When Te vacancy in Al2TeSe2 [I41md] is calculated with r2SCAN+rVV10 with HSE06 band edges (remark: further charges may be stable), the E(2+/0) - E_VBM is 0.45 eV, the E_CBM - E(2+/0) is 2.84 eV, the E(0/-) - E_VBM is 2.41 eV, the E_CBM - E(0/-) is 0.87 eV, the E(-/2-) - E_VBM is 2.95 eV and the E_CBM - E(-/2-) is 0.34 eV. When interstitial N next to interstitial O in 4H-SiC [P63mc] is calculated with r²SCAN (remark: N_i–O_i can rearrange into a lower defect; at or just beyond a band edge in HSE06), the E(-/3-) - E_VBM is 2.64 eV. We ran HSE06 on the (112̄0) surface plane of NiCsCl₃ [P6₃/mmc] (terminated by a half-occupied layer of CsNiCl, with Cl beneath, from the bulk band edges) and found that its electron affinity (EA) is 2.21 eV. We ran r2SCAN with HSE06 band edges on interstitial Si in K2Ca6Si4O15 [P2/c] and found that its E(4+/2+) - E_VBM is 2.29 eV, its E_CBM - E(4+/2+) is 4.36 eV, its E(2+/0) - E_VBM is 4.36 eV, its E_CBM - E(2+/0) is 2.30 eV, its E(0/2-) - E_VBM is 4.61 eV and its E_CBM - E(0/2-) is 2.05 eV.